Within HSE12, Mg3Hf2TiPd6 (Cmmm) is found to have a DOS near E_F (about ±0.4 eV) of 0.431 states/eV per atom. Within DFT-r2SCAN, the V_P⁰ defect in YNiP (P6_3/mmc) (36 atoms per supercell) is found to have a DOS near E_F (about ±0.4 eV) of 0.448 states/eV per atom. Within DFT-HSE06, the H_i⁰ defect in SrLaAg2Ge2 (P-3m1) (24 atoms per supercell) is found to have a DOS near E_F (about ±0.4 eV) of 0.379 states/eV per atom. Within DFT-PBEsol, Co4Pt6Ni2Cu3Au (P1) is found to have a DOS near E_F (about ±0.4 eV) of 0.915 states/eV per atom, a spin polarisation near the Fermi level of -51.58 %, a max. atomic spin moment m_s of 1.907 Bohr magnetons and a ΔE_mix vs. C2/m Co2Pt3NiCu2 and C2/m Co2Pt3NiAu2 of 1.031 meV/atom. Within HISS, La2Au4CuGa3 (P-4m2) is found to have a DOS near E_F (about ±0.4 eV) of 0.409 states/eV per atom, a G_Hill of 24.61 GPa, an aggregate Young's modulus Y (VRH) of 68.26 GPa, a c11 of 155.9 GPa, a c12 of 46.41 GPa and a c13 of 94.60 GPa. The Ti_Mo⁰ defect (4-fold site) in Ti5Mo5Ge3Si3 (Cm) (32 atoms per supercell) was studied in DFT-PBEsol, where its DOS near E_F (about ±0.4 eV) equals 0.529 states/eV per atom. Within r²SCAN+rVV10+SOC, Ta substituting for In (6-fold site) in In3Se4 (R-3m) (8.33% Ta) is found to have a DOS near E_F (about ±0.4 eV) of 0.341 states/eV per atom. Within BEEF-vdW, a neutral Ga-on-Cu antisite (site 2 of 2) in Cu6InGa (P-6m2) (24-atom cell) is found to have a DOS near E_F (about ±0.4 eV) of 0.298 states/eV per atom.